crystal  symmetry  case  theory  remark  result  observed
triclinic Pb₂AuI₇  P1̄  p-type transport  HSE06 + spin-orbit coupling  -  Seebeck coefficient at 600 K (doping 1e+18 per cm³) 700 μV/K; Seebeck coefficient at 600 K (doping 1e+19 per cm³) 502 μV/K; Seebeck coefficient at 600 K (doping 1e+20 per cm³) 306 μV/K; Seebeck coefficient at 600 K (doping 1e+21 per cm³) 130 μV/K  -
monoclinic Ca₂AgTaO₆  P2₁/m  electrons as charge carriers  HSE06 + spin-orbit coupling  -  Seebeck coefficient at 300 K (doping 1e+18 per cm³) -555 μV/K; Seebeck coefficient at 300 K (doping 1e+19 per cm³) -359 μV/K; Seebeck coefficient at 300 K (doping 1e+20 per cm³) -176 μV/K; Seebeck coefficient at 300 K (doping 1e+21 per cm³) -63 μV/K  -
hexagonal CaCuSb  P6₃/mmc  -  DFT (r2SCAN)  -  vibrational free energy (50 K) 24 meV/atom; vibrational free energy (100 K) 19 meV/atom; vibrational free energy (200 K) -5 meV/atom; vibrational free energy (298 K) -39 meV/atom; vibrational free energy (600 K) -190 meV/atom; vibrational free energy (1000 K) -450 meV/atom  -
trigonal CaMnTeO₆  P312  T = 600 K  r2SCAN+U  -  median free path (heat carriers) 18 nm; median speed (heat carriers) 3.3 km/s; median lifetime (heat carriers) 5.4 ps  -
aragonite (calcium carbonate)  -  -  hybrid DFT (HSE06)  -  electronic permittivity 2.67; refractive index 1.63; birefringence 0.150; reflectance below the gap 0.058; electronic polarisability 4.79 Å³ per formula unit  refractive index = 1.633 (aragonite, single crystal, at 589 nm, mean of the principal indices), size of the birefringence = 0.15 (aragonite, single crystal, at 589 nm); CaCO3 (calcite, R-3c): electronic permittivity = 2.683 (in the basal plane, extrapolated from visible refractive index, refractive index dispersion)
monoclinic FeTi₂O₂(PO₄)₂  P2₁/c  -  r2SCAN+U  -  net magnetic moment 0.3 μB per atom  -
monoclinic LiSrSbS₃  P2₁/c  electrons as charge carriers  r2SCAN + spin-orbit coupling  -  Seebeck coefficient at 600 K (doping 1e+18 per cm³) -511 μV/K; Seebeck coefficient at 600 K (doping 1e+19 per cm³) -316 μV/K; Seebeck coefficient at 600 K (doping 1e+20 per cm³) -142 μV/K; Seebeck coefficient at 600 K (doping 1e+21 per cm³) -45 μV/K  -
monoclinic AgSb₂O₆  C2/m  -  DFT (r2SCAN)  has imaginary modes; without LO-TO splitting  highest zone-center phonon frequency 664 cm⁻¹  -
CaMo2O4  Pmmn  -  r2SCAN+U  -  nearest neighbours (Mo–O) 2.11 Å; nearest neighbours (Ca–O) 2.29 Å  -
FeAlO(PO4)  P21/c  at 600 K  r2SCAN+U  -  median free path (heat carriers) 27 nm; median speed (heat carriers) 3.2 km/s; median lifetime (heat carriers) 6.6 ps  -
β-TeI  C2/m  -  r2SCAN + spin-orbit coupling  The undoped crystal's own electrons and holes change the coefficient by 10 μV/K or more up to 10¹⁸ per cm³ at 600 K and up to 10¹⁹ at 900 K, and the second set's often at heavier doping and lower temperature too. Those values, of which some even have their sign reversed, hang on the gap, and on giving electrons and holes the same relaxation time. r2SCAN usually makes a gap too narrow. HSE06 gives these bands a gap of 1.11 eV  undoped conductivity over relaxation time (600 K) 0.0077 ×10¹⁸ per Ω m s; undoped conductivity over relaxation time (900 K) 0.15 ×10¹⁸ per Ω m s  -
Ca3AlP3  Cmce  -  DFT (r2SCAN)  -  highest phonon frequency 447 cm-1; highest longitudinal phonon frequency at gamma 447 cm-1; mean phonon frequency 216 cm-1; Debye temperature of the mean phonon frequency 415 K; widest phonon gap 33 cm-1; zero point energy 40.2 meV/atom  -